First-principles data

Task: estimate the vdW-DF-cx result for Pb₃Sn₄InCo₄ (Amm2, no. 38) (remark: doubtful: it includes the strain energy of another functional's geometry).
Answer: enthalpy of formation 0.1 eV atom⁻¹

Q: What does r2SCAN+D3(BJ) give for PdY₂As₂ (P6₃mc, no. 186)?
A: The enthalpy of formation is -1.5 eV atom⁻¹.

Q: What does TM give for GaTi₃ (Pmmn, no. 59) (remark: doubtful: it includes the strain energy of another functional's geometry)?
A: The enthalpy of formation is -0.4 eV atom⁻¹.

Task: estimate the r²SCAN result for Ga₃NiAg₂La₃ (P6̄2m, no. 189).
Answer: enthalpy of formation -0.5 eV atom⁻¹

Task: estimate the PBEsol result for ZnKRbGe (Amm2, no. 38).
Answer: enthalpy of formation -0.1 eV atom⁻¹

Q: What does PET-MAD-S 1.6 (machine-learned potential) give for CuTiHf (P4/nmm, no. 129)?
A: The enthalpy of formation is -0.1 eV atom⁻¹.

Task: estimate the rSCAN result for ZrGeO4 (I41/a) (remark: doubtful: it includes the strain energy of another functional's geometry).
Answer: enthalpy of formation -2.8 eV atom⁻¹

Task: estimate the HSE06+D3(BJ) result for Si3GeS4 (Cm).
Answer: enthalpy of formation -0.5 eV atom⁻¹